Simulation summary

We ran optB88-vdW//rev-vdW-DF2 on CHCHCCH adsorbed on Rh(211) (remark: the same calculation in rev-vdW-DF2 missed its lab check) and found that its formation energy (against CH4(g) and H2(g)) is 3.68 eV. When CH3N(C)CH adsorbed on W(110) is calculated with r2SCAN+rVV10//rev-vdW-DF2 (remark: the same calculation in rev-vdW-DF2 missed its lab check), the formation energy (against CH4(g), NH3(g) and H2(g)) is 2.55 eV. When one ruthenium atom adsorbed on the (0001) surface of ruthenium already carrying 15.7 silicon atoms per square nanometer (A = 1.02 nm²) is calculated with RPBE//rev-vdW-DF2 (remark: the same calculation in rev-vdW-DF2 missed its lab check on clean surfaces; the layer is metastable), the formation energy (against Ru(s)) is 0.16 eV and the change in adsorption energy from the clean surface (positive if weaker) is -1.07 eV. We ran rev-vdW-DF2 on CH2 on CH3/Mo(110) at a precoverage of 5.3 CH3/nm² (A = 1.12 nm²) (remark: this method missed its lab check on clean surfaces; the layer rearranges into a higher form than its reference, and a lower one may exist) and found that its formation energy (against CH4(g) and H2(g)) is 0.63 eV and its change in adsorption energy from the clean surface (positive if weaker) is 0.39 eV.